Q: What does HISS give for LaRhGa₄Si₂ in #123?
A: The second-order elastic constant C33 is 159.7 GPa, the second-order elastic constant C44 is 53.09 GPa, the Poisson's ratio (Voigt–Reuss–Hill average) is 0.332, the polycrystalline longitudinal elastic wave velocity vl is 4.925 km/s, the polycrystalline shear wave velocity is 2.472 km/s and the θD from the mean sound velocity is 314.8 K.

Q: What does rVV10 give for Ag2TeI6 in P-31m?
A: The second-order elastic constant C33 is 24.67 GPa, the second-order elastic constant C44 is 3.24 GPa and the Poisson's ratio (Voigt–Reuss–Hill average) is 0.359.